Simulation summary

crystal  system  theory  remark  maximum deviation from 90° of the angles between lattice vectors [deg]
CaTiO3 (perovskite, 8 f.u. cell, 4 Sr in place of Ca, 4 Zr in place of Ti)  one SQS supercell relaxed to zero stress, P1 symmetry, pseudocubic a ≤ b ≤ c  r2SCAN+rVV10  not checked against measurements; the perovskite cell's tilts and polarity may come from its cation order  0.1